Simulation summary

## La₄AsTe₃ [R3̄m]
PET-OMat-S (machine-learned potential) results
incompressibility: 55 GPa

## C7H8Se [P21]
r2SCAN+D3(BJ) results
remark: without LO-TO splitting
ω_max(Γ): 3194 cm-1

## In₂HgPt₃ [P4/mmm], +4.5% (001) biaxial strain
BEEF-vdW results
remark: doubtful: it relaxed to a cell whose proportions differ from the given one's by over 8%
calculated energy gap: 0.0 eV

## In₆N₅As [P31m], -2.4% [112̄0] uniaxial strain
PET-OMAD-S (machine-learned potential) results
cell volume per atom: 17 Å3/atom

## L10 FeNi, [001], [100] shear strain component = +3.38%
PBEsol+SOC results
DOS near EF (about ±0.2 eV): 0.638 states/eV per atom
largest local magnetic moment (spin contribution): 2.528 μ_B
largest magnitude of the atomic orbital moment μL: 0.046 μ_B
lab value: unstrained Fe0.5Ni0.5 (alloy, Fm-3m): ordered moment 2.6 μB (for Fe, neutron diffraction and magnetometry)

## AlPt₅NiRu [Pmm2]
SevenNet-l3i5 (machine-learned potential) results
VRH shear modulus G: 45.93 GPa
VRH-averaged elastic modulus E: 130.0 GPa
VRH Poisson's ratio: 0.415
longitudinal wave velocity of the polycrystalline aggregate: 4.382 km/s
vt (polycrystal): 1.670 km/s
elastic-constant Debye temperature TD: 230.5 K

## CaMnSb2 [P4/nmm], +3% biaxial strain in the (001) plane, other dimensions held
TASK results
largest local magnetic moment (spin contribution): 4.362 μ_B

## Au2HgGeS3Se [Cm]
PBEsol results
remark: without LO-TO splitting
ω_max(Γ): 366 cm-1